At the Stillinger-Weber (force field) level, trigonal CdHg5S2Te4 (P3m1) (remark: without LO-TO splitting) shows a highest optical phonon frequency at Γ of 320 cm-1.
At the MACE-MPA-0 (machine-learned potential) level, monoclinic Pb5Se5O (C2/m) (remark: without LO-TO splitting) shows a highest optical phonon frequency at Γ of 293 cm-1.